Simulation summary

| formula | symmetry | case | method | remark | result |
|---|---|---|---|---|---|
| metallic rhodium | Fm-3m | freestanding 0.67 nm thick membrane with (110) surface orientation, made, 5 atomic layers, with 9.8 F atoms/nm² adsorbed in an ordered layer on the top face | r2SCAN meta-GGA | magnetic here, unlike the bulk, perhaps spuriously | height of F above the film's highest atom 1.54 Å; shortest distance from adsorbed F to Rh 2.05 Å |
| H2O2 on 4H-polytype SiC(0001) whose top Si atoms each carry one OH | - | coverage 1.02 per nm², intact | rev-vdW-DF2//r2SCAN+rVV10 | not checked against measurements; an idealized termination | adsorption energy (negative if bound) -0.51 eV |
| one Ta atom on free-standing pristine monolayer 1H-MoSe2 | - | - | RPBE on r2SCAN+rVV10 geometries | the same calculation in r2SCAN+rVV10 missed its lab check; the top is a crossing of two electronic states; the highest hop lies on one face, not in the crossing | energy relative to the free atom (at the transition state for passing through) -1.34 eV |
| gas-phase reaction Ge(OMe)4 + H2O → Ge(OH)(OMe)3 + MeOH | - | - | transition-state theory on ωB97M-V//PBE0-D3(BJ) | not checked against measurements; the barrier from the reactants' complex may be much higher | log10 of the rate per molecule in s⁻¹ under 100 Pa of the co-reactant (200 °C) -4.1; log10 of the rate per molecule in s⁻¹ under 100 Pa of the co-reactant (300 °C) -3.0; log10 of the rate per molecule in s⁻¹ under 100 Pa of the co-reactant (400 °C) -2.2 |
| amorphous InGaZnO4 of low density (4.75 g/cm³) | - | In atom (bonded to 5 O; 2.92 Å from the defect) at interstitial H (charge -1; as a hydroxyl; nearest metals Ga at 2.6 Å, In at 2.9 Å, In at 3.0 Å, Ga at 3.8 Å and Zn at 3.8 Å) | r2SCAN meta-GGA | such values missed their lab check, which had only other elements; a learned potential made the glass; metals trap two of the electrons, and in HSE06 such forms are almost never as stable as charge +1 | quadrupole coupling C_Q of ¹¹⁵In 144 MHz; field-gradient asymmetry η 0.55 |
| reaction CN* → C* + N* on Ru/Si-terminated CsCl-type RuSi(110) | - | - | optB88-vdW//rev-vdW-DF2 | the same calculation in rev-vdW-DF2 missed its lab check | activation barrier from the adsorbed reactant 2.23 eV |
| clean Mo(110) surface | - | tricarbonyl(cycloheptatriene)molybdenum adsorbed on a full inhibitor layer of ethanol (bound by EtOH → C2H5O* + ½ H2; 5.9 per nm²), less one molecule per cell,, 1.54 nm² cell, gas at 10 Pa | transition-state theory on r2SCAN+rVV10 | not checked against measurements; it binds more strongly between the inhibitors; the reference layer relaxed to a lower form; with estimated vibrations | log10 of the equilibrium fractional coverage by the intact molecule, ignoring reactions (250 °C) -9.0 |
| isolated neutral Cl–Ga diatomic system | - | lowest electronic state found, relative to the separate atoms | scalar-relativistic CCSD(T) | not checked against measurements | interaction energy (0.2 Å apart) 9909.3 eV; interaction energy (0.25 Å apart) 6140.9 eV; interaction energy (0.3 Å apart) 3956.0 eV; interaction energy (0.35 Å apart) 2669.4 eV; interaction energy (0.4 Å apart) 1883.5 eV; interaction energy (0.45 Å apart) 1379.5 eV |
| SiF4 adsorbed on Si-terminated C49-TiSi2(021) (axes a < c < b) | - | - | detailed balance with unit sticking on rev-vdW-DF2 | this method missed its lab check on binding energies | log10 of the desorption rate constant in s⁻¹ (200 °C) 13.3; log10 of the desorption rate constant in s⁻¹ (300 °C) 13.4; log10 of the desorption rate constant in s⁻¹ (400 °C) 13.5 |
| clean Cu(111) surface | - | reaction [C5H7O2]* + Ru(dmbd)(CO)3 → [C5H7O2]Ru(dmbd)(CO)2* + CO (Ru(dmbd)(CO)3 = tricarbonyl(2,3-dimethylbutadiene)ruthenium) at a full inhibitor layer of acetylacetone (enol) (bound by Hacac → C5H7O2* + ½ H2; 2.7 per nm²), 1.48 nm² cell | r2SCAN+rVV10 | not checked against measurements | transition-state energy (relative to the separated reactants) 1.46 eV; activation barrier (from the adsorbed state) 2.07 eV; reaction energy (from the separated reactants to the adsorbed products) 1.29 eV; reaction energy (from the separated reactants to the separated products) 1.48 eV |
| hydroxylated (-111) face of monoclinic-phase HfO2 bearing 2.3 terminal and 2.3 bridging OH groups per square nanometer | - | F atom (bonded to C; one of 6 alike) of intact adsorbed octafluorocyclobutane, coverage 0.76 per nm² | PBEsol ΔSCF on r2SCAN+rVV10 geometries | not checked against measurements | core-level F 1s binding-energy shift (relative to F bonded to C in gaseous C4F8) -0.48 eV |
| silicon (100) surface in the 2×1 reconstruction with one hydrogen atom bonded to each dimer atom | - | Al atom (bonded to H and 3 Cl) of intact adsorbed AlCl3, coverage 0.85 per nm² | r2SCAN ΔSCF on r2SCAN+rVV10 geometries | its lab check passed, but had no case like this; its calibration, in a metal, may not carry over | core-level Al 2p3/2 binding energy (from the vacuum level of the adsorbate-free surface, calibrated to one measured line) 79.86 eV |
| gaseous Sb(OMe)3 | - | name: trimethoxoantimony | binary-encounter-Bethe (BEB) theory on Hartree-Fock orbitals with an ωB97M-V threshold | not checked against measurements | electron-impact ionization rate coefficient (Maxwellian electrons, kT = 2 eV) 2.5e-16 m³/s; electron-impact ionization rate coefficient (Maxwellian electrons, kT = 3 eV) 2.3e-15 m³/s; electron-impact ionization rate coefficient (Maxwellian electrons, kT = 5 eV) 1.7e-14 m³/s; electron-impact ionization rate coefficient (Maxwellian electrons, kT = 10 eV) 9.8e-14 m³/s |
| decomposition of adsorbed cyclo[CH2CH2CH2CH2CH2CH2CHCH] to adsorbed cyclo[CH2CH2CH2CHCH2CH2CHCH] and adsorbed H on Si-terminated PtSi(011) (cell axes b < a < c) | - | - | RPBE//rev-vdW-DF2 | - | activation barrier from the adsorbed reactant 2.69 eV; energy of the transition state relative to the gas-phase reactant 1.76 eV |
| one Ga atom on free-standing monolayer 1H-WS2 with a vacancy of one W and three of its S neighbours (cut from the upper face) | - | - | r2SCAN+rVV10 | not checked against measurements; a trap on the path costs more to leave; from below, a trap on the path costs more to leave; leaving the opening costs more | barrier to pass through the sheet from where it lands (from above) 0.37 eV; barrier to pass through the sheet from where it lands (from below) 0.33 eV |
| the gas-phase dissociative ionization e⁻ + CHBr3 → CHBr2 + Br⁺ + 2 e⁻ | - | - | PBE0-D3(BJ)//ωB97X-D3(BJ) | - | thermochemical threshold energy at 0 K 14.23 eV |